Calculated properties

Si, complex formed by a single vacancy and a substitutional selenium atom, total magnetic moment 1 μB for q = +1 and 2 μB for q = 0 by HSE06 (remark: the spin is unsure) → mass-weighted atomic displacement between the relaxed +1 and 0 charge states 3.61 amu^½ Å, largest single-atom relaxation between charge states +1 and 0 0.28 angstrom
beta-Si3N4 (space group P63/m), oxygen replacing nitrogen, N site, CN = 3 (Si), d_avg = 1.74 Å, M = 1 μB (q = -2), 0 μB (q = -3), metastable at q = -2 by r2SCAN (remark: it has rearranged away from the named sites; one charge is never the lowest (negative U)) → mass-weighted atomic displacement between the relaxed -2 and -3 charge states 1.42 amu^½ Å, largest single-atom relaxation between charge states -2 and -3 0.18 angstrom
m-HfO2, ruthenium at an interstitial site, total magnetic moment 0 μB for q = 0 and 1 μB for q = -1, metastable configuration at q = -1 by DD-r2SCAN (remark: one charge is never the lowest (negative U)) → mass-weighted atomic displacement between the relaxed 0 and -1 charge states 2.08 amu^½ Å, largest single-atom relaxation between charge states 0 and -1 0.10 angstrom
zinc-blende SiGe, zinc at an interstitial site, atomically ordered alloy, net magnetization 1 μB/cell (q = +1), 0 μB/cell (q = 0) by DD-r2SCAN → mass-weighted atomic displacement between the relaxed +1 and 0 charge states 0.48 amu^½ Å, largest single-atom relaxation between charge states +1 and 0 0.02 angstrom
monoclinic ZrO2, mercury replacing zirconium, total magnetic moment 1 μB for q = -3 and 0 μB for q = -4 by HSE06 (remark: one charge is never the lowest (negative U); it has rearranged away from the named sites) → mass-weighted atomic displacement between the relaxed -3 and -4 charge states 6.92 amu^½ Å, largest single-atom relaxation between charge states -3 and -4 0.45 angstrom
wurtzite GaN (space group P63mc), Ge on Ga's site next to interstitial H, net spin 0 μB at charge +2 and 1 μB at charge +1, in a metastable form at charge +2 by HISS (remark: one charge is never the lowest (negative U); the pair isn't bound at some charges) → mass-weighted atomic displacement between the relaxed +2 and +1 charge states 5.43 amu^½ Å, largest single-atom relaxation between charge states +2 and +1 0.54 angstrom
alpha-quartz SiO2 (space group P3221), platinum replacing silicon, total magnetic moment 1 μB for q = -1 and 0 μB for q = -2, metastable configuration at q = -2 by HISS → mass-weighted atomic displacement between the relaxed -1 and -2 charge states 2.87 amu^½ Å, largest single-atom relaxation between charge states -1 and -2 0.28 angstrom
4H-SiC (space group P63mc), molybdenum replacing silicon, at a cubic (k) Si lattice site, total spin moment 1 μB in the +1 charge state and 2 μB in the 0 charge state by HISS → mass-weighted atomic displacement between the relaxed +1 and 0 charge states 0.64 amu^½ Å, largest single-atom relaxation between charge states +1 and 0 0.06 angstrom
ZnGaInO4 (space group P2/m), complex formed by hydrogen at an interstitial site and a vacancy on the zinc sublattice, cation-ordered structure, total magnetic moment 1 μB for q = 0 and 0 μB for q = -1 by DD-r2SCAN (remark: one charge is never the lowest (negative U)) → mass-weighted atomic displacement between the relaxed 0 and -1 charge states 4.78 amu^½ Å, largest single-atom relaxation between charge states 0 and -1 0.38 angstrom
alpha-Al2O3 (space group R-3c), Os on Al's site, net spin 1 μB at charge -4 and 2 μB at charge -5, in a metastable form at charge -4 by HSE06 (remark: one charge is never the lowest (negative U); the same atoms are lower as another defect; an unsure charge correction) → mass-weighted atomic displacement between the relaxed -4 and -5 charge states 4.21 amu^½ Å, largest single-atom relaxation between charge states -4 and -5 0.26 angstrom
hexagonal La2O3 (space group P-3m1), vacancy of O, on the O site with 6 La neighbours at a mean 2.73 Å, net spin 0 μB at charge +2 and 1 μB at charge +1, in a metastable form at charge +2 by DD-r2SCAN → mass-weighted atomic displacement between the relaxed +2 and +1 charge states 4.05 amu^½ Å, largest single-atom relaxation between charge states +2 and +1 0.23 angstrom
Zn substituting for Al near the a-Al2O3/a-InGaZn4O7 interface, layer: amorphous Al2O3, distance from interface 1: 5.2 Å, bonded atoms: 4 O by HSE06 (remark: one site in one model; a metastable level; this method missed its lab check; includes rebonding) → ΔQ between the relaxed geometries of charge states +1 and 0 5.7 amu^½ Å